| formula | space group | functional | lowest optical phonon frequency at Γ (imaginary shown as negative) [cm⁻¹] |
|---|---|---|---|
| hexagonal cadmium aluminum boride CdAl<sub>2</sub>B<sub>6</sub> | No. 191 | PET-OMAD-S (machine-learned potential) | 178.5 |
| monoclinic intermetallic CoPt<sub>2</sub>Ni<sub>6</sub> | No. 12 | EAM (force field) | 98.23 |
| Hf2Ti2IrCu | P4/mmm | PET-MAD-S 1.6 (machine-learned potential) | 77.46 |
| rhombohedral intermetallic Hf<sub>2</sub>Mn<sub>3</sub>Ru | No. 166 | PET-OMat-S (machine-learned potential) | 107.8 |
| ScPbIO6 | P312 | MACE-MPA-0 (machine-learned potential) | 66.64 |
| tetragonal AuIn<sub>3</sub>P<sub>2</sub>Te<sub>2</sub> | No. 115 | PBEsol | 17.92 |
| cubic intermetallic Nb<sub>2</sub>MoAl | No. 225 | PET-OMat-S (machine-learned potential) | 127.2 |
| rhombohedral MgCuSSe | No. 160 | SevenNet-0 (machine-learned potential) | 31.41 |